Simulation summary

With r2SCAN+D3(BJ), we obtain for a tungsten atom occupying a molybdenum lattice site (next to 5 S and 1 Se) in Mo2S7SeV2 (P1, No. 1) (1 out of 4) a near-Fermi-level density of states (DOS, window half-width ≈ 0.4 eV) of 0.506 states/eV per atom.
With r2SCAN+D3(BJ), we obtain for HfZrTi2S4Se4 (C2/m) a near-Fermi-level density of states (DOS, window half-width ≈ 0.4 eV) of 0.300 states/eV per atom and an alloy formation enthalpy from the P-3m1 parent compounds HfTiS2Se2 and ZrTiS2Se2 of 0.308 meV per atom.
With TASK, we obtain for Nb2Se2Te4W (P3m1, No. 156) a near-Fermi-level density of states (DOS, window half-width ≈ 0.4 eV) of 0.535 states/eV per atom.
With MS-B86bl, we obtain for AlCu3 (Pmmn, No. 59) a near-Fermi-level density of states (DOS, window half-width ≈ 0.4 eV) of 0.307 states/eV per atom.
With r2SCAN+SOC, we obtain for Co3FeGa4 (P4/mmm, No. 123) a near-Fermi-level density of states (DOS, window half-width ≈ 0.4 eV) of 0.517 states/eV per atom, a largest on-site spin moment of 2.621 Bohr magnetons and a magnitude of the largest atomic orbital magnetic moment of 0.067 Bohr magnetons.
With DFT-LDA, we obtain for Cd substituting for Sb in Zr10AlSnSb4 (I422) (12.5% Cd) a near-Fermi-level density of states (DOS, window half-width ≈ 0.4 eV) of 0.814 states/eV per atom.
Calculations on ZrIrPdAl (F-43m) with vdW-DF-C09 yield a near-Fermi-level density of states (DOS, window half-width ≈ 0.4 eV) of 0.577 states/eV per atom.
With r2SCAN+rVV10, we obtain for a neutral Ga-on-Co antisite in Fe3Co4Ga (P4/mmm) (32-atom cell) a near-Fermi-level density of states (DOS, window half-width ≈ 0.4 eV) of 0.284 states/eV per atom, a spin polarisation of the electronic states near the Fermi level of 3.63 %, a M_tot per cell of 59.46 Bohr magnetons and a largest on-site spin moment of 3.099 Bohr magnetons.
With r2SCAN+SOC, we obtain for a zinc atom occupying a gold lattice site (site 2 of 5) in Au15Pt (P-6m2, No. 187) (2.22% Zn doping) a near-Fermi-level density of states (DOS, window half-width ≈ 0.4 eV) of 0.316 states/eV per atom.
With rev-vdW-DF2, we obtain for Al3PtRu4Ti2 (Cm, No. 8) a near-Fermi-level density of states (DOS, window half-width ≈ 0.4 eV) of 0.373 states/eV per atom.
With DFT (PBEsol), we obtain for a neutral Sn-on-Pd antisite (site 4 of 5) in Pd14SnSb (P4/mmm) (32-atom cell) a near-Fermi-level density of states (DOS, window half-width ≈ 0.4 eV) of 0.830 states/eV per atom.
With DFT (PBEsol), we obtain for CrPdAg2 (P4/mmm) a near-Fermi-level density of states (DOS, window half-width ≈ 0.4 eV) of 0.648 states/eV per atom, a spin polarisation of the electronic states near the Fermi level of 75.77 %, a VRH shear modulus G of 52.41 GPa, a Hill Young's modulus E_H of 139.5 GPa, an elastic stiffness constant C11 of 176.8 GPa and an elastic stiffness constant C12 of 123.8 GPa.
With DFT (PBEsol), we obtain for W substituting for Mo (site 1 of 3) in HfMoN2 (P312) (1 in 9) a near-Fermi-level density of states (DOS, window half-width ≈ 0.4 eV) of 0.312 states/eV per atom.
Calculations on V substituting for Si in A15 Mo3Si (Pm-3n) (1 in 8) with HSE06 hybrid DFT yield a near-Fermi-level density of states (DOS, window half-width ≈ 0.4 eV) of 0.445 states/eV per atom.
Calculations on Na substituting for Ti (7-fold site) in Ti5Se4 (I4/m) (6.67% Na) with r2SCAN+D3(BJ)-ATM yield a near-Fermi-level density of states (DOS, window half-width ≈ 0.4 eV) of 0.748 states/eV per atom.
Calculations on CuMg11Y (C2/m, No. 12) with HISS (remark: doubtful) yield a near-Fermi-level density of states (DOS, window half-width ≈ 0.4 eV) of 0.403 states/eV per atom.